We ran DFT (r2SCAN) on a Ga atom (bonded to 4 O; 3.65 Å from the defect) at an O vacancy holding two H (charge 0; as two H on metals; the missing O was bonded to 4 Ga; nearest metals Ga at 1.8 Å, Ga at 2.1 Å, Ga at 2.2 Å, Ga at 2.3 Å and Ga at 3.2 Å) in a-Ga₂O₃ (remark: not checked against measurements; a learned potential made the glass; with the core hole its sign may differ) and found that its Ga 1s binding energy shift in the initial-state approximation, relative to the Ga mean in the pristine film is 0.28 eV and its initial-state chemical shift of the Ga 1s XPS binding energy from the same atom's defect-free value is 0.02 eV. We ran DFT (r2SCAN) on a Ga atom (neighbours O at 1.82, 1.83, 1.87 and 1.89 Å; nearest metal In at 3.01 Å; 2.6 Å from the defect) at interstitial H (charge +1; as a hydroxyl; nearest metals Zn at 2.4 Å, Zn at 2.5 Å, Zn at 2.6 Å, Ga at 2.6 Å and In at 2.6 Å) in a-InGaZnO₄ obtained at a quenching rate of 270 K ps⁻¹ (remark: not checked against measurements; a learned potential made the glass; without the cell's charged background, about 0.2 eV higher per unit of positive charge; with the core hole its sign may differ) and found that its Ga 1s binding energy shift in the initial-state approximation, relative to the Ga mean in the pristine film is -0.01 eV and its initial-state chemical shift of the Ga 1s XPS binding energy from the same atom's defect-free value is 0.49 eV. We ran DFT (r2SCAN) on a Ga atom (bonded to 4 O; 3.99 Å from the defect) at an O vacancy holding one H (charge -1; as H on metal; the missing O was bonded to 2 In and 1 Ga; nearest metals Ga at 1.6 Å, In at 1.9 Å, In at 2.3 Å, In at 3.2 Å and Zn at 3.3 Å) in amorphous InGaZnO_x (In/Ga/Zn molar ratio 1/2/1) (remark: not checked against measurements; a learned potential made the glass; metals trap two of the electrons, and in HSE06 such forms are almost never as stable as charge +1; without the cell's charged background, about 0.2 eV higher per unit of positive charge; with the core hole its sign may differ) and found that its Ga 1s binding energy shift in the initial-state approximation, relative to the Ga mean in the pristine film is -0.05 eV and its initial-state chemical shift of the Ga 1s XPS binding energy from the same atom's defect-free value is 0.08 eV.